First-principles data

- In$_3$GaAl$_2$As$_6$ [Cm], neutral gallium-on-aluminum antisite defect (site 1 of 2), 36-atom supercell: r2SCAN meta-GGA mean outward shift of the defect site's first shell of neighbours 0.003 Å, largest shift of a host atom 0.006 Å
- InGaGe$_2$Te$_6$ [P312]: DFT-LDA bulk modulus 29 GPa
- Mg$_2$SiO$_4$ [P$\bar{3}$m1], substitutional indium impurity at the silicon site, In doping level: 12.5%: r2SCAN meta-GGA lattice constant a 5.946 Å, lattice constant c 4.853 Å, mean distance from the doped site to its 4 nearest neighbours 2.029 Å, change in volume per atom 1.937 %
- Mg$_2$Zn$_3$Ga$_4$ [Fmmm]: PET-OMAD-S (machine-learned potential) volume 16.9 Å³/atom
- TiPdZn$_2$ [F$\bar{4}$3m], substitutional copper impurity at the palladium site, 1 out of 8: DFT (PBEsol) density of states within about 0.4 eV of the Fermi level 0.426 states/eV per atom
- wolframite-type ScNbO4 [P2/c], As substituting for Sc, 1 in 4: PET-OMat-S (machine-learned potential) substitution energy 6.89 eV
- Cd$_3$ZnS$_2$Te$_2$ [Pm], neutral vacant cadmium site (site 1 of 3), 32-site supercell, all Δμ = 0 relative to the elemental phases: optB88-vdW (remark: doubtful: it includes the strain energy of another functional's geometry) formation energy 2.75 eV
- BaPdO$_3$ [C2/m], (100) slab, 19.5 Å thick: r2SCAN+rVV10 calculated smallest direct gap 1.936 eV
- Zr4GaPN2 [P-6m2]: DFT-LDA density of states within about 0.2 eV of the Fermi level 0.298 states/eV per atom
- SrNiO$_3$ [P6$_3$mc]: HSE06 hybrid DFT calculated smallest direct gap 3.377 eV, hole mass (harmonic mean over directions) 2.179 m_e
- Hf$_2$NiGeSi [C2/m], (010) slab, 7.7 Å thick: r2SCAN+rVV10 (remark: doubtful: it includes the strain energy of another functional's geometry) surface energy 2.63 J/m2
- La3In3Ga [P-1]: WC density of states within about 0.4 eV of the Fermi level 0.922 states/eV per atom
- HfTa$_2$MoC$_4$ [I$\bar{4}$m2]: DFT-LDA (remark: doubtful: it includes the strain energy of another functional's geometry) formation energy -0.58 eV/atom
- HfTiGe [P4/nmm]: r2SCAN-L density of states within about 0.4 eV of the Fermi level 0.760 states/eV per atom
- Zr$_4$ZnCdO [P$\bar{1}$]: r2SCAN+D3(BJ)-ATM density of states within about 0.4 eV of the Fermi level 0.732 states/eV per atom
- ε-InSe [P-6m2], Fe substituting for Se (site 1 of 2), 1 in 16: r2SCAN meta-GGA net spin moment of the cell 4 μB, largest spin moment on one atom 3.400 μB